Relaxed structures from a DFT study of Cr on Mo's site beside an adatom of H in free-standing monolayer 2H-MoSe2

They can include metastable forms and reference structures, such as a clean host or a free molecule. Learned potentials proposed many of the starting structures, and made any amorphous part.

A slab (CrHMo35Se72, charge -2, net moment 3 μB), relaxed in r2SCAN+rVV10:
109
Lattice="19.822 0 0 -9.911 17.1663 0 0 0 19" pbc="T T F"
Se 0.004 2.014 7.643
Se 8.17 16.155 7.644
Se 9.897 1.903 7.719
Se 13.199 1.903 7.694
Se 16.511 1.911 7.681
Se -1.658 4.827 7.672
Se 1.669 4.794 7.712
Se 4.952 4.754 7.744
Se 8.25 4.764 7.731
Se 11.554 4.773 7.712
Se 14.862 4.783 7.694
Se 0.005 7.649 7.709
Se 3.308 7.635 7.722
Se 6.608 7.628 7.733
Se 9.91 7.638 7.731
Se 13.211 7.643 7.719
Se -3.305 7.654 7.704
Se -4.95 10.502 7.733
Se -1.652 10.5 7.719
Se 1.65 10.491 7.715
Se 4.953 10.483 7.722
Se 8.269 10.5 7.745
Se -0.009 13.346 7.718
Se 3.29 13.337 7.709
Se 6.594 13.324 7.712
Se -1.659 16.201 7.733
Se 1.63 16.201 7.704
Se 4.902 16.188 7.673
Se 3.31 1.856 7.791
Se 6.597 1.89 7.758
Se 11.573 10.507 7.758
Se -6.601 13.366 7.786
Se -3.313 13.356 7.762
Se 9.958 13.37 7.791
Se -4.965 16.199 7.785
Se -8.374 16.279 8.062
Cr 19.448 0.216 9.206
Mo -1.671 2.938 9.317
Mo 14.858 2.865 9.335
Mo 6.531 17.143 9.318
Mo 1.684 2.919 9.38
Mo 4.958 2.86 9.418
Mo 8.262 2.857 9.39
Mo 11.559 2.858 9.361
Mo -3.304 5.746 9.35
Mo -0.005 5.744 9.359
Mo 3.299 5.742 9.386
Mo 6.605 5.723 9.39
Mo 9.909 5.722 9.378
Mo 13.215 5.725 9.361
Mo -4.948 8.585 9.376
Mo -1.649 8.593 9.368
Mo 1.653 8.592 9.374
Mo 4.951 8.585 9.384
Mo 8.257 8.583 9.39
Mo 11.567 8.582 9.39
Mo -6.571 11.433 9.418
Mo -3.289 11.433 9.395
Mo 0.003 11.442 9.377
Mo 3.297 11.438 9.374
Mo 6.587 11.437 9.386
Mo 9.912 11.441 9.418
Mo 8.226 14.246 9.381
Mo -4.938 14.295 9.45
Mo -1.636 14.297 9.395
Mo 1.644 14.297 9.368
Mo 4.934 14.297 9.359
Mo -3.277 17.139 9.418
Mo 0.002 17.158 9.376
Mo 3.283 17.153 9.35
Mo -8.199 14.209 9.521
Mo -6.494 17.159 9.52
Se -0.023 1.934 10.964
Se 9.924 1.904 11.03
Se 13.223 1.904 11.001
Se 16.521 1.905 10.963
Se -1.661 4.788 11.011
Se 1.639 4.801 11.039
Se 8.263 4.769 11.04
Se 11.57 4.763 11.02
Se 14.873 4.762 11.001
Se -3.296 7.627 11.023
Se -0.002 7.636 11.024
Se 3.298 7.641 11.041
Se 6.603 7.631 11.042
Se 9.912 7.625 11.04
Se 13.223 7.618 11.03
Se -1.635 10.481 11.04
Se 1.652 10.49 11.034
Se 4.942 10.489 11.041
Se 0.017 13.341 11.04
Se 3.297 13.349 11.024
Se 6.573 13.346 11.039
Se 1.657 16.206 11.023
Se 4.934 16.21 11.012
Se 8.225 16.218 10.964
Se 3.293 1.949 11.086
Se 6.624 1.906 11.059
Se 4.952 4.784 11.051
Se -4.926 10.461 11.056
Se 8.243 10.484 11.051
Se 11.572 10.476 11.059
Se -6.534 13.27 11.14
Se -3.264 13.328 11.066
Se 9.869 13.338 11.087
Se -4.848 16.189 11.141
Se -1.612 16.2 11.056
H -9.272 16.8 11.091
Se -7.992 16.058 11.357

A slab (CrHMo35Se72, charge -2, net moment 1 μB), relaxed in r2SCAN+rVV10:
109
Lattice="19.822 0 0 -9.911 17.1663 0 0 0 19" pbc="T T F"
Se 3.312 1.911 7.236
Se 0.024 2.051 7.157
Se -1.657 4.843 7.229
Se 1.667 4.849 7.224
Se -8.234 16.174 7.218
Se -4.934 16.194 7.239
Se 6.622 1.899 7.257
Se 9.93 1.895 7.281
Se 13.246 1.879 7.313
Se 11.581 4.749 7.291
Se 14.885 4.738 7.292
Se 4.963 4.78 7.252
Se 8.272 4.761 7.273
Se -3.31 7.646 7.276
Se 6.612 7.631 7.278
Se 9.916 7.621 7.287
Se 13.221 7.616 7.287
Se -0.002 7.673 7.257
Se 3.308 7.66 7.261
Se -4.961 10.489 7.278
Se -1.657 10.505 7.272
Se 1.647 10.509 7.277
Se 4.948 10.495 7.29
Se 8.247 10.485 7.31
Se 11.556 10.482 7.3
Se -6.615 13.332 7.272
Se -3.305 13.346 7.272
Se 3.304 13.347 7.316
Se 9.864 13.332 7.329
Se 0 13.353 7.281
Se 6.603 13.351 7.343
Se -1.645 16.204 7.27
Se 1.656 16.2 7.3
Se 4.944 16.17 7.316
Se 16.566 1.823 7.365
Se 8.362 16.247 7.577
Cr 0.281 0.275 8.745
Mo 11.575 2.842 8.949
Mo 4.962 2.864 8.894
Mo 8.267 2.851 8.924
Mo -1.594 2.992 8.908
Mo 1.672 2.953 8.864
Mo -3.294 5.743 8.932
Mo 6.61 5.715 8.921
Mo 9.919 5.709 8.937
Mo 13.233 5.708 8.943
Mo 0.004 5.771 8.905
Mo 3.309 5.753 8.906
Mo -4.954 8.589 8.938
Mo -1.653 8.603 8.927
Mo 1.649 8.603 8.924
Mo 4.952 8.582 8.934
Mo 8.259 8.565 8.946
Mo 11.57 8.565 8.945
Mo -6.597 11.439 8.943
Mo -3.308 11.444 8.933
Mo -0.009 11.449 8.937
Mo 11.551 14.235 8.935
Mo -4.957 14.304 8.92
Mo -1.656 14.302 8.932
Mo -6.578 17.145 8.878
Mo -3.303 17.154 8.914
Mo -0.008 17.156 8.94
Mo 14.888 2.849 8.964
Mo 3.288 11.43 8.954
Mo 6.575 11.42 8.971
Mo 9.907 11.417 8.97
Mo 1.634 14.293 8.957
Mo 4.929 14.282 9.003
Mo 3.291 17.136 8.977
Mo 8.229 14.186 9.063
Mo 6.484 17.055 9.061
Se 0.035 1.937 10.505
Se 3.288 1.908 10.518
Se -8.322 16.245 10.489
Se 6.594 1.903 10.564
Se 9.906 1.899 10.593
Se 13.23 1.901 10.616
Se 16.596 1.913 10.588
Se -1.627 4.832 10.6
Se 1.66 4.805 10.56
Se 4.948 4.76 10.56
Se 8.257 4.755 10.581
Se 11.574 4.757 10.595
Se 14.892 4.764 10.6
Se -3.298 7.644 10.589
Se 3.297 7.633 10.581
Se 6.6 7.609 10.588
Se 9.916 7.61 10.597
Se 13.227 7.617 10.597
Se 0.002 7.652 10.579
Se -4.952 10.492 10.598
Se -1.66 10.497 10.592
Se 1.631 10.486 10.599
Se 4.929 10.458 10.614
Se 8.249 10.457 10.615
Se 11.579 10.467 10.605
Se -0.024 13.346 10.602
Se 3.262 13.319 10.628
Se 9.951 13.3 10.649
Se -6.601 13.355 10.594
Se -3.315 13.355 10.583
Se -4.972 16.216 10.57
Se -1.671 16.209 10.587
Se 1.615 16.2 10.614
Se 6.551 13.266 10.677
Se 4.853 16.161 10.709
Se 8.197 16.128 10.8
H 7.269 15.599 11.843

A slab (CrHMo35Se72, charge -2, net moment 5 μB), relaxed in r2SCAN+rVV10:
109
Lattice="19.822 0 0 -9.911 17.1663 0 0 0 19" pbc="T T F"
Se -8.137 16.124 7.13
Se 3.321 1.915 7.206
Se 6.629 1.902 7.238
Se -0.008 2.03 7.171
Se 1.66 4.836 7.208
Se 4.961 4.783 7.239
Se -1.667 4.871 7.186
Se -0.001 7.669 7.248
Se 3.305 7.655 7.248
Se -6.587 13.313 7.249
Se -4.896 16.187 7.214
Se 9.929 1.898 7.268
Se 13.235 1.88 7.303
Se 14.877 4.744 7.282
Se 8.271 4.768 7.259
Se 11.576 4.755 7.28
Se -3.314 7.65 7.264
Se 6.61 7.637 7.267
Se 9.912 7.629 7.276
Se 13.215 7.622 7.274
Se -4.954 10.485 7.264
Se -1.652 10.499 7.259
Se 1.647 10.503 7.267
Se 4.944 10.493 7.282
Se 8.244 10.497 7.303
Se 11.552 10.491 7.285
Se -3.288 13.337 7.254
Se 0.005 13.346 7.269
Se 3.298 13.342 7.311
Se 6.586 13.351 7.333
Se 9.861 13.36 7.325
Se -1.631 16.199 7.253
Se 1.65 16.197 7.291
Se 4.918 16.161 7.3
Se 16.556 1.821 7.366
Se 8.368 16.283 7.645
Cr 0.444 0.192 8.7
Mo 1.68 2.936 8.84
Mo -6.538 17.148 8.844
Mo 11.569 2.846 8.938
Mo 4.964 2.861 8.874
Mo 8.266 2.856 8.909
Mo -1.64 3.061 8.887
Mo -3.293 5.748 8.92
Mo 3.301 5.749 8.892
Mo 6.609 5.72 8.908
Mo 9.915 5.716 8.925
Mo 13.227 5.717 8.931
Mo -0.005 5.762 8.89
Mo -4.957 8.59 8.926
Mo -1.654 8.601 8.916
Mo 1.651 8.598 8.914
Mo 4.946 8.578 8.924
Mo 8.256 8.574 8.936
Mo 11.566 8.574 8.932
Mo -6.59 11.433 8.928
Mo -3.3 11.439 8.92
Mo -0.008 11.443 8.927
Mo 3.283 11.424 8.947
Mo -8.222 14.245 8.907
Mo -4.936 14.295 8.899
Mo -1.648 14.297 8.918
Mo 1.63 14.29 8.95
Mo -3.283 17.154 8.895
Mo -0.009 17.158 8.928
Mo 14.87 2.854 8.955
Mo 6.566 11.421 8.965
Mo 9.908 11.432 8.956
Mo 4.917 14.28 9.002
Mo 3.278 17.135 8.971
Mo 8.192 14.187 9.062
Mo 6.423 17.048 9.059
Se -0.01 1.889 10.432
Se 3.292 1.902 10.498
Se 6.596 1.904 10.546
Se 1.652 4.78 10.54
Se 4.944 4.757 10.543
Se -8.245 16.22 10.49
Se -4.948 16.214 10.546
Se 9.901 1.904 10.582
Se 13.217 1.905 10.607
Se 16.584 1.92 10.571
Se 8.254 4.76 10.568
Se 11.568 4.763 10.583
Se 14.885 4.773 10.588
Se -1.632 4.85 10.611
Se -3.302 7.646 10.578
Se 0.003 7.644 10.564
Se 3.293 7.622 10.571
Se 6.599 7.611 10.577
Se 9.913 7.618 10.585
Se 13.221 7.624 10.586
Se -4.947 10.49 10.586
Se -1.658 10.492 10.582
Se 1.629 10.477 10.592
Se 4.923 10.451 10.607
Se 8.252 10.469 10.603
Se 11.577 10.478 10.591
Se -6.579 13.347 10.575
Se -0.025 13.339 10.594
Se 3.252 13.312 10.623
Se 9.961 13.328 10.621
Se -3.304 13.35 10.57
Se -1.666 16.206 10.575
Se 1.603 16.199 10.607
Se 6.533 13.261 10.683
Se 4.818 16.155 10.722
Se 8.174 16.141 10.761
H 7.324 15.62 11.87

A slab (CrHMo35Se72, charge -2, net moment 3 μB), relaxed in HSE06:
109
Lattice="19.6876 0 0 -9.8438 17.05 0 0 0 19" pbc="T T F"
Se -0.001 2.018 7.645
Se 8.097 16.042 7.647
Se 9.826 1.892 7.73
Se 13.103 1.893 7.703
Se 16.392 1.902 7.692
Se 8.192 4.733 7.742
Se 11.471 4.743 7.722
Se -1.651 4.802 7.681
Se 1.655 4.774 7.716
Se 14.756 4.756 7.703
Se -3.285 7.605 7.714
Se 0.003 7.601 7.718
Se 3.285 7.586 7.732
Se 6.561 7.578 7.743
Se 9.84 7.589 7.742
Se 13.118 7.594 7.73
Se -4.914 10.428 7.745
Se -1.64 10.43 7.729
Se 1.638 10.421 7.725
Se 4.917 10.412 7.732
Se 3.263 13.247 7.719
Se 6.537 13.229 7.717
Se -0.009 13.255 7.729
Se -1.644 16.091 7.745
Se 1.616 16.092 7.714
Se 4.86 16.079 7.682
Se 3.282 1.838 7.811
Se 6.55 1.877 7.771
Se 4.915 4.722 7.755
Se 8.212 10.432 7.755
Se 11.493 10.439 7.771
Se -6.544 13.268 7.795
Se -3.286 13.263 7.774
Se 9.893 13.288 7.811
Se -4.918 16.082 7.794
Se -8.302 16.16 8.069
Cr 19.316 0.216 9.205
Mo -1.671 2.928 9.319
Mo 14.751 2.85 9.337
Mo 6.473 17.033 9.32
Mo 4.924 2.844 9.422
Mo 8.204 2.839 9.394
Mo 11.477 2.842 9.364
Mo 1.66 2.921 9.381
Mo -3.286 5.712 9.352
Mo -0.007 5.712 9.361
Mo 3.277 5.708 9.389
Mo 6.558 5.686 9.393
Mo 9.839 5.686 9.382
Mo 13.12 5.689 9.364
Mo -4.916 8.526 9.38
Mo -1.639 8.537 9.372
Mo 1.641 8.536 9.377
Mo 4.916 8.528 9.387
Mo 8.198 8.527 9.393
Mo 11.487 8.525 9.394
Mo -6.523 11.351 9.423
Mo -3.264 11.354 9.4
Mo 0.003 11.365 9.381
Mo 3.272 11.361 9.377
Mo 6.539 11.358 9.39
Mo 9.843 11.364 9.422
Mo -1.621 14.2 9.4
Mo 1.631 14.201 9.372
Mo 4.894 14.2 9.362
Mo 8.145 14.151 9.382
Mo -3.248 17.024 9.423
Mo 0.002 17.044 9.38
Mo 3.254 17.039 9.353
Mo -8.117 14.108 9.529
Mo -4.894 14.192 9.457
Mo -6.432 17.024 9.529
Se -0.031 1.935 10.965
Se 9.855 1.894 11.027
Se 13.128 1.894 10.997
Se 16.403 1.897 10.956
Se 8.204 4.739 11.036
Se 11.488 4.734 11.016
Se 14.768 4.733 10.996
Se -1.655 4.762 11.006
Se 1.625 4.779 11.039
Se 4.915 4.753 11.047
Se -3.276 7.577 11.02
Se -0.004 7.588 11.02
Se 3.274 7.592 11.038
Se 6.557 7.581 11.039
Se 9.842 7.575 11.036
Se 13.131 7.568 11.027
Se -1.622 10.409 11.038
Se 1.64 10.42 11.031
Se 4.906 10.418 11.038
Se 8.185 10.416 11.048
Se 0.018 13.25 11.038
Se 3.271 13.259 11.021
Se 6.517 13.253 11.039
Se 1.644 16.098 11.02
Se 4.893 16.102 11.007
Se 8.154 16.109 10.964
Se 3.263 1.936 11.076
Se 6.577 1.895 11.056
Se -4.889 10.386 11.054
Se 11.491 10.406 11.056
Se -6.475 13.169 11.145
Se -3.234 13.233 11.066
Se 9.798 13.254 11.077
Se -4.798 16.072 11.146
Se -1.595 16.091 11.054
H -9.198 16.68 11.141
Se -7.917 15.937 11.355

A slab (CrHMo35Se72, charge -2, net moment 5 μB), relaxed in HSE06:
109
Lattice="19.6876 0 0 -9.8438 17.05 0 0 0 19" pbc="T T F"
Se -8.066 16.012 7.138
Se 3.304 1.906 7.221
Se -0.003 2.03 7.182
Se -1.653 4.847 7.199
Se 1.653 4.81 7.222
Se -4.854 16.079 7.226
Se 6.589 1.892 7.251
Se 9.864 1.888 7.28
Se 13.146 1.869 7.315
Se 8.218 4.739 7.271
Se 11.5 4.725 7.291
Se 14.778 4.716 7.294
Se 4.932 4.755 7.251
Se -3.29 7.602 7.275
Se 0.002 7.622 7.259
Se 3.285 7.606 7.26
Se 6.568 7.587 7.279
Se 9.847 7.58 7.288
Se 13.128 7.574 7.285
Se -4.917 10.414 7.275
Se -1.639 10.43 7.271
Se 1.637 10.433 7.278
Se 4.908 10.42 7.294
Se 8.19 10.429 7.315
Se 11.477 10.422 7.296
Se -6.53 13.22 7.254
Se -3.261 13.248 7.265
Se 3.271 13.25 7.322
Se 0.005 13.257 7.281
Se 6.53 13.253 7.339
Se 9.795 13.277 7.343
Se 4.877 16.05 7.309
Se -1.616 16.091 7.264
Se 1.637 16.089 7.303
Se 16.443 1.809 7.382
Se 8.296 16.165 7.644
Cr 0.441 0.19 8.71
Mo 1.679 2.925 8.848
Mo 4.937 2.846 8.88
Mo 8.214 2.84 8.914
Mo 11.491 2.83 8.943
Mo -1.626 3.051 8.893
Mo -3.272 5.716 8.924
Mo -0.001 5.731 8.896
Mo 3.283 5.714 8.898
Mo 6.568 5.684 8.913
Mo 9.851 5.68 8.929
Mo 13.138 5.682 8.936
Mo -4.921 8.534 8.931
Mo -1.64 8.546 8.921
Mo 1.642 8.542 8.919
Mo 4.915 8.52 8.929
Mo 8.201 8.518 8.94
Mo 11.491 8.519 8.936
Mo -6.541 11.355 8.931
Mo -3.275 11.364 8.924
Mo -0.007 11.367 8.932
Mo -8.14 14.149 8.909
Mo -4.895 14.198 8.904
Mo -1.634 14.202 8.923
Mo -6.48 17.037 8.85
Mo -3.254 17.04 8.901
Mo -0.008 17.044 8.933
Mo 14.767 2.841 8.959
Mo 3.26 11.347 8.952
Mo 6.519 11.34 8.97
Mo 9.846 11.354 8.959
Mo 1.617 14.194 8.954
Mo 4.876 14.179 9.005
Mo 3.251 17.019 8.976
Mo 8.113 14.085 9.064
Mo 6.367 16.932 9.063
Se -0.002 1.892 10.44
Se 3.276 1.893 10.495
Se 6.557 1.894 10.544
Se 4.916 4.729 10.541
Se 1.645 4.756 10.539
Se -8.17 16.107 10.497
Se -4.905 16.105 10.544
Se 9.836 1.894 10.579
Se 13.128 1.895 10.604
Se 16.474 1.913 10.566
Se 8.201 4.731 10.566
Se 11.492 4.734 10.58
Se 14.785 4.745 10.585
Se -1.62 4.827 10.61
Se -3.278 7.599 10.576
Se 0.005 7.597 10.563
Se 3.273 7.574 10.57
Se 6.557 7.562 10.576
Se 9.848 7.57 10.582
Se 13.133 7.576 10.583
Se -4.91 10.42 10.583
Se -1.645 10.423 10.58
Se 1.618 10.408 10.59
Se 4.888 10.379 10.605
Se 8.199 10.4 10.6
Se 11.502 10.41 10.588
Se -0.024 13.25 10.592
Se 3.225 13.22 10.621
Se 9.897 13.244 10.61
Se -6.523 13.254 10.577
Se -3.277 13.261 10.569
Se -1.651 16.098 10.573
Se 1.59 16.09 10.606
Se 6.477 13.165 10.684
Se 4.777 16.042 10.721
Se 8.11 16.027 10.747
H 7.269 15.513 11.862

A slab (CrHMo35Se72, charge -2, net moment 1 μB), relaxed in HSE06:
109
Lattice="19.6876 0 0 -9.8438 17.05 0 0 0 19" pbc="T T F"
Se 3.297 1.906 7.234
Se 0.027 2.056 7.155
Se -1.644 4.831 7.219
Se 1.66 4.825 7.224
Se -8.136 16.052 7.192
Se -4.881 16.086 7.233
Se 6.584 1.893 7.255
Se 9.865 1.888 7.281
Se 13.155 1.869 7.315
Se 8.22 4.736 7.272
Se 11.504 4.722 7.29
Se 14.785 4.712 7.291
Se 4.934 4.755 7.252
Se -3.287 7.601 7.275
Se 0.002 7.629 7.256
Se 3.287 7.612 7.261
Se 6.57 7.585 7.278
Se 9.85 7.576 7.287
Se 13.132 7.57 7.285
Se -4.921 10.42 7.276
Se -1.643 10.436 7.271
Se 1.636 10.44 7.276
Se 4.911 10.423 7.291
Se 8.191 10.421 7.312
Se 11.479 10.418 7.297
Se -6.551 13.236 7.263
Se -3.273 13.257 7.269
Se 0.002 13.264 7.28
Se 3.275 13.255 7.318
Se 6.541 13.252 7.34
Se 9.797 13.258 7.339
Se -1.626 16.097 7.268
Se 1.641 16.093 7.301
Se 4.894 16.056 7.315
Se 16.453 1.809 7.372
Se 8.291 16.136 7.593
Cr 0.324 0.26 8.731
Mo 8.215 2.838 8.916
Mo 11.497 2.828 8.942
Mo 1.672 2.943 8.856
Mo 4.936 2.851 8.885
Mo -1.591 3.006 8.898
Mo -3.271 5.713 8.923
Mo 0.008 5.743 8.897
Mo 3.291 5.721 8.899
Mo 6.57 5.683 8.914
Mo 9.855 5.677 8.929
Mo 13.144 5.677 8.935
Mo -4.919 8.534 8.93
Mo -1.64 8.55 8.919
Mo 1.641 8.549 8.918
Mo 4.918 8.525 8.928
Mo 8.204 8.513 8.94
Mo 11.494 8.514 8.936
Mo -6.546 11.361 8.933
Mo -3.28 11.369 8.924
Mo -0.008 11.373 8.93
Mo 3.263 11.352 8.949
Mo 11.512 14.146 8.92
Mo -4.91 14.208 8.909
Mo -1.64 14.207 8.924
Mo -6.507 17.036 8.864
Mo -3.269 17.043 8.905
Mo -0.007 17.045 8.933
Mo 14.782 2.837 8.957
Mo 6.524 11.339 8.967
Mo 9.844 11.345 8.961
Mo 1.619 14.198 8.952
Mo 4.884 14.18 9.001
Mo 3.261 17.021 8.973
Mo 8.136 14.083 9.06
Mo 6.406 16.937 9.061
Se 0.033 1.937 10.487
Se 3.272 1.9 10.499
Se 6.555 1.895 10.548
Se 4.919 4.733 10.545
Se 1.652 4.778 10.545
Se -8.227 16.131 10.483
Se 9.84 1.893 10.58
Se 13.138 1.894 10.602
Se 16.484 1.91 10.572
Se 8.205 4.729 10.567
Se 11.497 4.731 10.58
Se 14.792 4.74 10.585
Se -1.614 4.817 10.591
Se -3.275 7.598 10.574
Se 0.005 7.606 10.565
Se 3.276 7.583 10.568
Se 6.559 7.562 10.575
Se 9.852 7.565 10.582
Se 13.138 7.572 10.582
Se -4.913 10.423 10.583
Se -1.647 10.428 10.578
Se 1.619 10.415 10.587
Se 4.891 10.384 10.603
Se 8.197 10.393 10.601
Se 11.503 10.404 10.589
Se 3.23 13.226 10.617
Se 9.891 13.225 10.62
Se -6.539 13.262 10.58
Se -3.285 13.267 10.569
Se -0.025 13.256 10.59
Se -4.923 16.109 10.553
Se -1.656 16.102 10.573
Se 1.597 16.093 10.603
Se 6.487 13.167 10.675
Se 4.799 16.045 10.708
Se 8.123 16.015 10.769
H 7.235 15.497 11.845

A slab (CrHMo35Se72, net moment 1 μB), relaxed in r2SCAN+rVV10:
109
Lattice="19.822 0 0 -9.911 17.1663 0 0 0 19" pbc="T T F"
Se 3.306 1.893 7.843
Se 6.606 1.902 7.842
Se 9.898 1.909 7.842
Se 13.181 1.916 7.841
Se 16.432 1.957 7.802
Se 1.641 4.75 7.84
Se -1.66 4.752 7.833
Se 4.947 4.763 7.845
Se 8.248 4.771 7.843
Se 11.546 4.778 7.842
Se 14.842 4.793 7.841
Se -3.302 7.623 7.843
Se 0.001 7.614 7.847
Se 3.302 7.622 7.843
Se 6.602 7.632 7.843
Se 9.902 7.637 7.843
Se 13.207 7.64 7.842
Se -4.943 10.482 7.842
Se -1.64 10.481 7.843
Se 1.66 10.485 7.844
Se 4.961 10.495 7.843
Se 8.26 10.5 7.845
Se 11.567 10.494 7.842
Se -6.58 13.335 7.839
Se -3.284 13.34 7.842
Se 0.014 13.346 7.843
Se 3.317 13.358 7.847
Se 6.618 13.369 7.84
Se 9.925 13.357 7.843
Se -4.927 16.197 7.838
Se -1.639 16.206 7.842
Se 1.658 16.214 7.843
Se 4.965 16.228 7.832
Se -0.002 1.837 7.89
Se -8.223 16.191 7.851
Se 8.319 16.249 7.89
Mo 9.916 0.001 9.5
Mo 13.217 0.007 9.5
Mo 16.481 0.065 9.5
H 18.022 1.039 9.5
Mo 1.663 2.854 9.5
Mo 4.955 2.852 9.5
Mo 8.25 2.862 9.5
Mo 11.54 2.869 9.5
Mo 14.817 2.889 9.5
Mo 18.095 2.86 9.5
Mo -0.011 5.698 9.5
Mo 3.292 5.714 9.5
Mo 6.598 5.724 9.5
Mo 9.898 5.729 9.5
Mo 13.196 5.738 9.5
Mo 16.514 5.716 9.5
Mo -4.954 8.578 9.5
Mo -1.649 8.574 9.5
Mo 1.654 8.575 9.5
Mo 4.953 8.584 9.5
Mo 8.252 8.59 9.5
Mo 11.557 8.59 9.5
Mo -6.593 11.434 9.5
Mo -3.29 11.434 9.5
Mo 0.01 11.438 9.5
Mo 3.312 11.446 9.5
Mo 9.918 11.449 9.5
Mo 6.609 11.458 9.5
Mo -8.223 14.282 9.5
Mo -4.932 14.292 9.5
Mo -1.636 14.298 9.5
Mo 1.661 14.307 9.5
Mo 4.971 14.326 9.5
Mo 8.271 14.299 9.5
Cr -9.761 17.079 9.5
Mo -6.569 17.146 9.5
Mo -3.288 17.159 9.5
Se -0.002 1.837 11.11
Se -8.223 16.191 11.149
Se 8.319 16.249 11.11
Se 3.306 1.893 11.157
Se 6.606 1.902 11.158
Se 9.898 1.908 11.159
Se 13.181 1.915 11.159
Se 16.432 1.957 11.198
Se 1.641 4.75 11.161
Se -1.66 4.752 11.168
Se 4.947 4.763 11.156
Se 8.248 4.771 11.157
Se 11.546 4.778 11.158
Se 14.842 4.793 11.159
Se -3.302 7.623 11.158
Se 0.001 7.614 11.154
Se 3.302 7.622 11.157
Se 6.602 7.632 11.158
Se 9.902 7.637 11.157
Se 13.207 7.64 11.159
Se -4.944 10.482 11.159
Se -1.64 10.481 11.158
Se 1.661 10.485 11.157
Se 4.961 10.495 11.157
Se 8.26 10.5 11.155
Se 11.566 10.494 11.158
Se -6.58 13.335 11.162
Se -3.284 13.34 11.159
Se 0.014 13.346 11.158
Se 3.317 13.358 11.154
Se 6.618 13.37 11.16
Se 9.924 13.357 11.157
Se -4.927 16.197 11.162
Se -1.639 16.206 11.158
Se 1.658 16.214 11.157
Se 4.965 16.228 11.167

A slab (CrHMo35Se72, net moment 1 μB), relaxed in HSE06:
109
Lattice="19.6876 0 0 -9.8438 17.05 0 0 0 19" pbc="T T F"
Se 9.829 1.897 7.849
Se 13.09 1.904 7.848
Se 16.321 1.946 7.813
Se -1.652 4.727 7.841
Se 1.629 4.727 7.848
Se 14.74 4.763 7.85
Se -6.529 13.238 7.846
Se -3.26 13.248 7.85
Se 0.013 13.255 7.85
Se 6.567 13.275 7.844
Se -4.885 16.084 7.846
Se -1.626 16.096 7.85
Se 1.645 16.105 7.849
Se 4.927 16.118 7.837
Se -0.005 1.841 7.893
Se 3.278 1.879 7.857
Se 6.559 1.89 7.852
Se 4.912 4.731 7.855
Se 8.19 4.74 7.852
Se 11.466 4.747 7.85
Se -3.281 7.574 7.851
Se -0.001 7.566 7.856
Se 3.279 7.572 7.853
Se 6.556 7.58 7.852
Se 9.834 7.586 7.852
Se 13.115 7.59 7.85
Se -4.909 10.41 7.851
Se -1.63 10.411 7.851
Se 1.648 10.414 7.852
Se 4.925 10.422 7.851
Se 8.202 10.428 7.853
Se 11.487 10.423 7.851
Se 3.292 13.267 7.853
Se 9.857 13.268 7.853
Se -8.142 16.068 7.851
Se 8.254 16.136 7.893
Mo 9.849 0.001 9.5
Mo 13.125 0.006 9.499
Mo 16.361 0.065 9.498
H 17.897 1.035 9.501
Mo 1.648 2.849 9.504
Mo 4.92 2.833 9.504
Mo 8.193 2.843 9.502
Mo 11.46 2.85 9.5
Mo 14.715 2.871 9.5
Mo 17.968 2.851 9.502
Mo -0.013 5.664 9.503
Mo 3.269 5.678 9.504
Mo 6.552 5.686 9.503
Mo 9.829 5.691 9.502
Mo 13.105 5.7 9.501
Mo 16.399 5.682 9.502
Mo -1.64 8.518 9.503
Mo 1.642 8.519 9.503
Mo 4.919 8.526 9.502
Mo 8.195 8.531 9.502
Mo 11.477 8.532 9.502
Mo 14.766 8.52 9.502
Mo -6.547 11.353 9.502
Mo -3.267 11.356 9.502
Mo 0.01 11.361 9.501
Mo 3.288 11.368 9.501
Mo 6.561 11.379 9.5
Mo 9.849 11.372 9.501
Mo -8.156 14.176 9.502
Mo -4.894 14.192 9.502
Mo -1.624 14.201 9.501
Mo 1.648 14.211 9.499
Mo 4.934 14.229 9.498
Mo 8.202 14.198 9.5
Cr -9.69 16.967 9.502
Mo -6.511 17.023 9.504
Mo -3.262 17.042 9.502
Se -0.007 1.84 11.112
Se -0.001 7.566 11.15
Se 8.201 10.429 11.149
Se 3.293 13.269 11.146
Se 9.855 13.269 11.149
Se 1.646 16.105 11.15
Se 8.252 16.136 11.106
Se 3.278 1.879 11.15
Se 6.561 1.889 11.153
Se 9.83 1.896 11.152
Se 13.09 1.902 11.151
Se 16.319 1.944 11.187
Se -1.654 4.726 11.164
Se 1.629 4.727 11.159
Se 4.913 4.731 11.151
Se 8.191 4.739 11.152
Se 11.466 4.745 11.151
Se 14.74 4.762 11.152
Se -3.282 7.574 11.153
Se 3.279 7.574 11.153
Se 6.556 7.581 11.153
Se 9.834 7.585 11.152
Se 13.115 7.589 11.153
Se -4.909 10.41 11.153
Se -1.629 10.411 11.153
Se 1.648 10.416 11.151
Se 4.925 10.424 11.151
Se 11.486 10.423 11.153
Se -6.529 13.238 11.158
Se -3.259 13.248 11.154
Se 0.014 13.256 11.151
Se 6.566 13.276 11.155
Se -8.143 16.067 11.154
Se -4.884 16.084 11.159
Se -1.624 16.096 11.152
Se 4.927 16.118 11.16
